## Ba2Ca2SeSTe2 [P-1], m/n superlattice, m = 2, n = 2
LMBJ results
theoretical energy gap: 2.22 eV

## HfGeO<sub>4</sub> [I4<sub>1</sub>/a]
TASK results
median ħω of optical transitions: 11.32 eV

## BGe<sub>2</sub>As [I-42d]
MS2 results
remark: doubtful: it includes the strain energy of another functional's geometry
formation energy from the elements: 0.05 eV atom⁻¹

## Pd4TeS [P-6m2], 1 + 1 superlattice
PET-MAD-S 1.6 (machine-learned potential) results
elastic Debye temperature θ<sub>D</sub>: 175.1 K

## GaAlSeS, sheet, two layers, turned 180°, Se over Se
HSE06+D3 results
cell parameter a: 3.666 Å
nearest-neighbor distance averaged over all atoms: 2.385 Å
thickness t measured between outermost atomic centres: 12.76 Å
center-to-center interlayer distance: 8.074 Å

## LiAuS [Cmcm]
GGA-PBEsol results
conduction-band effective mass: 0.43 m_e

## Pd<sub>2</sub>CuNiIn<sub>4</sub>Bi<sub>2</sub> [P3m1], superlattice with a 2 + 2 repeat
MACE-MPA-0 (machine-learned potential) results
atomic volume: 21.5 A^3/atom

## LaFeC<sub>2</sub> [Cc]
GGA-PBEsol results
net spin moment: 0.22 μB/atom

## V<sub>6</sub>MoFe [Pm-3]
MACE-MPA-0 (machine-learned potential) results
modulus of rigidity (Hill average): 50.88 GPa
E<sub>Hill</sub>: 137.5 GPa
elastic stiffness coefficient c<sub>11</sub>: 244.4 GPa
elastic stiffness coefficient c<sub>12</sub>: 108.8 GPa
elastic stiffness coefficient c<sub>44</sub>: 41.93 GPa
Poisson's ratio from the Hill-averaged bulk and shear moduli: 0.351

## Ca<sub>2</sub>ZrPbO<sub>6</sub> [C2/m]
r²SCAN results
formation energy from the elements: -2.77 eV atom⁻¹

## YbPdPtPb [P4/mmm], 1 + 1 superlattice
SCAN results
reflectivity at 589 nm: 64.56 %
refractive index n (λ = 589 nm): 2.409
imaginary part of the refractive index at 589 nm: 3.945
refractive index n (λ = 193 nm): 1.263
imaginary part of the refractive index at 193 nm: 1.794

## Co3Ni3Pt2 [Pmmn], 2 + 2 superlattice
MACE-MPA-0 (machine-learned potential) results
atomic volume: 12.3 A^3/atom

## VGe<sub>2</sub> [I4/mmm]
LDA results
theoretical energy gap: 0.00 eV

## Zr<sub>4</sub>Ag [I4/mmm]
HSE results
formation energy from the elements: -0.02 eV atom⁻¹

## NaAgCdSeS [P3m1], superlattice with a 1 + 1 repeat
PET-OMAD-S (machine-learned potential) results
K<sub>0</sub>: 37 GPa

## SrPt<sub>2</sub>Ge [R-3m]
GGA-PBEsol results
theoretical energy gap: 0.00 eV